Computed values

Compound  System  Method  Remark  Result
borophosphosilicate glass with a 3:2:14 molar ratio of boron to phosphorus to silicon (model composition Si28B6P4O75)  reaction Si-O + HBr → Si-Br + H-O of one molecule with one Si-O bond, one representative site, d(Si–O) = 1.62 Å, ∠Si–O–Si = 142°, attacked Si bound to 4 O, leaving O to 2 Si  r²SCAN on r²SCAN+rVV10 geometries  the same calculation in r2SCAN+rVV10 missed its lab check on reaction energies; the glass is a bond-switching model; the attacked bond doesn't fully break  reaction energy ΔE referenced to the isolated molecule and the bare glass, negative if favorable 1.69 eV
Ge–Ge bond-breaking reaction of NH4⁺/HF2⁻ with GeH(GeH3)(OH)-GeH3, a cluster model for germanium, in water  3 extra explicit H2O, [preassociated etchant] = 1 M, direct route, no adduct  ωB97M-V/SMD//B3LYP-D4  this method missed its lab check; a lower path may exist; ωB97M-V's barriers for Ge and SiGe are far above those from measured etch rates  free energy of activation ΔG_act (25 °C, max. rise from reactants or any prior minimum) 137.0 kJ mol⁻¹; log10 k (Eyring, per bond, k in s⁻¹, 25 °C, 1 M preassociated etchant) -11.2
amorphous In2O3  O atom (neighbours In at 2.08 Å (which has 5 O), In at 2.17 Å (6 O), In at 2.20 Å (6 O), In at 2.58 Å (6 O)), defect-free, quenched sample 5, 1 eV broadening, energy scale calibrated to ZnO's measured peak  r²SCAN with half a core hole  not checked against measurements; a learned potential made the glass  O K-edge XANES peak height (absolute cross section, peak 1 of 2) 1.16 Mb; O K-edge XAS peak cross-section (peak 2 of 2) 1.00 Mb
gallium zinc oxide (amorphous, 5 Ga per 1 Zn)  Ga atom (bonded to 5 O; 3.98 Å from the defect) at interstitial H (charge -1; as a hydroxyl; nearest metals Zn at 2.3 Å, Ga at 2.3 Å, Ga at 2.4 Å, Ga at 2.7 Å and Ga at 3.0 Å)  r2SCAN  such values missed their lab check; a learned potential made the glass; metals trap two of the electrons; includes a lasting rearrangement of the glass  ⁷¹Ga quadrupolar coupling constant C_Q 9.3 MHz; asymmetry parameter η of the electric field gradient tensor 0.61